DFT results

Formula, Symmetry, Functional, Result
Ca5Au2Ge2, Cmce, r²SCAN, Fermi-level DOS projected onto Ca 3d orbitals (per eV per Ca atom) 0.41; Fermi-level DOS projected onto Au 5d orbitals (per eV per Au atom) 0.019; Fermi-level DOS projected onto Ge 4s orbitals (per eV per Ge atom) 0.024; Fermi-level DOS projected onto Ge 4p orbitals (per eV per Ge atom) 0.33
YCo2Si2, I4/mmm, r²SCAN, Fermi-level DOS projected onto Y 4d orbitals (per eV per Y atom) 0.44; Fermi-level DOS projected onto Co 3d orbitals (per eV per Co atom) 0.57; Fermi-level DOS projected onto Si 3p orbitals (per eV per Si atom) 0.17
Sr2Ni3PdAs4, P-4m2, r²SCAN, Fermi-level DOS projected onto Sr 4d orbitals (per eV per Sr atom) 0.32; Fermi-level DOS projected onto Ni 3d orbitals (per eV per Ni atom) 0.79; Fermi-level DOS projected onto Pd 4d orbitals (per eV per Pd atom) 0.50; Fermi-level DOS projected onto As 4s orbitals (per eV per As atom) 0.053; Fermi-level DOS projected onto As 4p orbitals (per eV per As atom) 0.46
Ca5Pd2Ga, I4/mcm, r²SCAN, Fermi-level DOS projected onto Ca 3d orbitals (per eV per Ca atom) 0.20; Fermi-level DOS projected onto Pd 4d orbitals (per eV per Pd atom) 0.040; Fermi-level DOS projected onto Ga 4s orbitals (per eV per Ga atom) 0.031; Fermi-level DOS projected onto Ga 4p orbitals (per eV per Ga atom) 0.29
Sc2CuGa, Fm-3m, r²SCAN, Fermi-level DOS projected onto Sc 3d orbitals (per eV per Sc atom) 0.82; Fermi-level DOS projected onto Cu 3d orbitals (per eV per Cu atom) 0.11; Fermi-level DOS projected onto Ga 4s orbitals (per eV per Ga atom) 0.007; Fermi-level DOS projected onto Ga 4p orbitals (per eV per Ga atom) 0.11
La4RhZn3, P4/mmm, r²SCAN, Fermi-level DOS projected onto La 5d orbitals (per eV per La atom) 1.34; Fermi-level DOS projected onto La 4f orbitals (per eV per La atom) 0.13; Fermi-level DOS projected onto Rh 4d orbitals (per eV per Rh atom) 0.35; Fermi-level DOS projected onto Zn 3d orbitals (per eV per Zn atom) 0.022
CsAg2IrCl8, P-1, r²SCAN+rVV10, Fermi-level DOS projected onto Ag 4d orbitals (per eV per Ag atom) 0.56; Fermi-level DOS projected onto Ir 5d orbitals (per eV per Ir atom) 1.17; Fermi-level DOS projected onto Cl 3p orbitals (per eV per Cl atom) 0.31
Zr4CuAl, I422, r²SCAN, Fermi-level DOS projected onto Zr 4d orbitals (per eV per Zr atom) 0.78; Fermi-level DOS projected onto Cu 3d orbitals (per eV per Cu atom) 0.073; Fermi-level DOS projected onto Al 3p orbitals (per eV per Al atom) 0.38
La2Pd6As3, P-62m, r²SCAN, Fermi-level DOS projected onto La 5d orbitals (per eV per La atom) 0.34; Fermi-level DOS projected onto La 4f orbitals (per eV per La atom) 0.050; Fermi-level DOS projected onto Pd 4d orbitals (per eV per Pd atom) 0.23; Fermi-level DOS projected onto As 4s orbitals (per eV per As atom) 0.025; Fermi-level DOS projected onto As 4p orbitals (per eV per As atom) 0.31
PuRhPdAu, Pmmm, r²SCAN, Fermi-level DOS projected onto Pu 6d orbitals (per eV per Pu atom) 0.13; Fermi-level DOS projected onto Pu 5f orbitals (per eV per Pu atom) 1.05; Fermi-level DOS projected onto Rh 4d orbitals (per eV per Rh atom) 0.35; Fermi-level DOS projected onto Pd 4d orbitals (per eV per Pd atom) 0.059; Fermi-level DOS projected onto Au 5d orbitals (per eV per Au atom) 0.015
La3Fe2Ru4, P-1, r²SCAN, Fermi-level DOS projected onto La 5d orbitals (per eV per La atom) 0.40; Fermi-level DOS projected onto La 4f orbitals (per eV per La atom) 0.071; Fermi-level DOS projected onto Fe 3d orbitals (per eV per Fe atom) 0.62; Fermi-level DOS projected onto Ru 4d orbitals (per eV per Ru atom) 1.08
BiReO4, Cmcm, r²SCAN, Fermi-level DOS projected onto Bi 6s orbitals (per eV per Bi atom) 0.001; Fermi-level DOS projected onto Bi 6p orbitals (per eV per Bi atom) 0.059; Fermi-level DOS projected onto Re 5d orbitals (per eV per Re atom) 0.63; Fermi-level DOS projected onto O 2p orbitals (per eV per O atom) 0.070
MnFe6Ge6, P6/mmm, r²SCAN, Fermi-level DOS projected onto Mn 3d orbitals (per eV per Mn atom) 0.26; Fermi-level DOS projected onto Fe 3d orbitals (per eV per Fe atom) 0.52; Fermi-level DOS projected onto Ge 4s orbitals (per eV per Ge atom) 0.061; Fermi-level DOS projected onto Ge 4p orbitals (per eV per Ge atom) 0.19
ScCo2RhB, P4/mmm, r²SCAN, Fermi-level DOS projected onto Sc 3d orbitals (per eV per Sc atom) 0.066; Fermi-level DOS projected onto Co 3d orbitals (per eV per Co atom) 0.51; Fermi-level DOS projected onto Rh 4d orbitals (per eV per Rh atom) 0.29; Fermi-level DOS projected onto B 2p orbitals (per eV per B atom) 0.053
Ba7Ag2Au2, Imm2, r²SCAN, Fermi-level DOS projected onto Ba 5d orbitals (per eV per Ba atom) 0.95; Fermi-level DOS projected onto Ag 4d orbitals (per eV per Ag atom) 0.022; Fermi-level DOS projected onto Au 5d orbitals (per eV per Au atom) 0.033
ZrNiCuAl, F-43m, r²SCAN, Fermi-level DOS projected onto Zr 4d orbitals (per eV per Zr atom) 0.61; Fermi-level DOS projected onto Ni 3d orbitals (per eV per Ni atom) 0.42; Fermi-level DOS projected onto Cu 3d orbitals (per eV per Cu atom) 0.15; Fermi-level DOS projected onto Al 3p orbitals (per eV per Al atom) 0.26
MgCo3Si7, R-3c, r²SCAN, Fermi-level DOS projected onto Co 3d orbitals (per eV per Co atom) 0.28; Fermi-level DOS projected onto Si 3p orbitals (per eV per Si atom) 0.18
Pd8Ga2As, C2/m, r²SCAN, Fermi-level DOS projected onto Pd 4d orbitals (per eV per Pd atom) 0.23; Fermi-level DOS projected onto Ga 4s orbitals (per eV per Ga atom) 0.053; Fermi-level DOS projected onto Ga 4p orbitals (per eV per Ga atom) 0.31; Fermi-level DOS projected onto As 4s orbitals (per eV per As atom) 0.055; Fermi-level DOS projected onto As 4p orbitals (per eV per As atom) 0.39
LaPd2, Cmcm, r²SCAN, Fermi-level DOS projected onto La 5d orbitals (per eV per La atom) 0.61; Fermi-level DOS projected onto La 4f orbitals (per eV per La atom) 0.050; Fermi-level DOS projected onto Pd 4d orbitals (per eV per Pd atom) 0.12
Y6RhSe5, C2/m, r²SCAN, Fermi-level DOS projected onto Y 4d orbitals (per eV per Y atom) 0.88; Fermi-level DOS projected onto Rh 4d orbitals (per eV per Rh atom) 0.24; Fermi-level DOS projected onto Se 4p orbitals (per eV per Se atom) 0.076
Cs2Rb3SrBr6, C2/m, r²SCAN+rVV10, Fermi-level DOS projected onto Sr 4d orbitals (per eV per Sr atom) 0.30; Fermi-level DOS projected onto Br 4p orbitals (per eV per Br atom) 0.018
MnPt2Au, P4/mmm, r²SCAN, Fermi-level DOS projected onto Mn 3d orbitals (per eV per Mn atom) 0.16; Fermi-level DOS projected onto Pt 5d orbitals (per eV per Pt atom) 0.44; Fermi-level DOS projected onto Au 5d orbitals (per eV per Au atom) 0.17
Tl3Sc2InTe6, C2/m, r²SCAN+rVV10, Fermi-level DOS projected onto Te 5p orbitals (per eV per Te atom) 0.092
SrMgIn2, Pnma, r²SCAN, Fermi-level DOS projected onto Sr 4d orbitals (per eV per Sr atom) 0.35; Fermi-level DOS projected onto In 5s orbitals (per eV per In atom) 0.071; Fermi-level DOS projected onto In 5p orbitals (per eV per In atom) 0.25
La2Cu5Ga, Cmcm, r²SCAN, Fermi-level DOS projected onto La 5d orbitals (per eV per La atom) 1.04; Fermi-level DOS projected onto La 4f orbitals (per eV per La atom) 0.11; Fermi-level DOS projected onto Cu 3d orbitals (per eV per Cu atom) 0.11; Fermi-level DOS projected onto Ga 4s orbitals (per eV per Ga atom) 0.058; Fermi-level DOS projected onto Ga 4p orbitals (per eV per Ga atom) 1.28
Hf5Rh3, P4/mmm, r²SCAN, Fermi-level DOS projected onto Hf 5d orbitals (per eV per Hf atom) 0.54; Fermi-level DOS projected onto Rh 4d orbitals (per eV per Rh atom) 0.56
SnS, Amm2, r²SCAN+rVV10, Fermi-level DOS projected onto Sn 5s orbitals (per eV per Sn atom) 0.016; Fermi-level DOS projected onto Sn 5p orbitals (per eV per Sn atom) 0.033; Fermi-level DOS projected onto S 3p orbitals (per eV per S atom) 0.026
BaSrGa2Ge2, P6_3/mmc, r²SCAN, Fermi-level DOS projected onto Ba 5d orbitals (per eV per Ba atom) 0.89; Fermi-level DOS projected onto Sr 4d orbitals (per eV per Sr atom) 0.55; Fermi-level DOS projected onto Ga 4s orbitals (per eV per Ga atom) 0.034; Fermi-level DOS projected onto Ga 4p orbitals (per eV per Ga atom) 0.33; Fermi-level DOS projected onto Ge 4s orbitals (per eV per Ge atom) 0.018; Fermi-level DOS projected onto Ge 4p orbitals (per eV per Ge atom) 0.23
Pd12CuAu3, P4/mmm, r²SCAN, Fermi-level DOS projected onto Pd 4d orbitals (per eV per Pd atom) 1.27; Fermi-level DOS projected onto Cu 3d orbitals (per eV per Cu atom) 0.15; Fermi-level DOS projected onto Au 5d orbitals (per eV per Au atom) 0.17
La2YSe3, Fddd, r²SCAN+rVV10, Fermi-level DOS projected onto La 5d orbitals (per eV per La atom) 0.87; Fermi-level DOS projected onto La 4f orbitals (per eV per La atom) 0.22; Fermi-level DOS projected onto Y 4d orbitals (per eV per Y atom) 0.74; Fermi-level DOS projected onto Se 4p orbitals (per eV per Se atom) 0.070
Sc3HfZr4, Pmn2_1, r²SCAN, Fermi-level DOS projected onto Sc 3d orbitals (per eV per Sc atom) 0.93; Fermi-level DOS projected onto Hf 5d orbitals (per eV per Hf atom) 0.82; Fermi-level DOS projected onto Zr 4d orbitals (per eV per Zr atom) 1.00
BaSc2Pd9, R-3m, r²SCAN, Fermi-level DOS projected onto Ba 5d orbitals (per eV per Ba atom) 0.36; Fermi-level DOS projected onto Sc 3d orbitals (per eV per Sc atom) 0.45; Fermi-level DOS projected onto Pd 4d orbitals (per eV per Pd atom) 0.65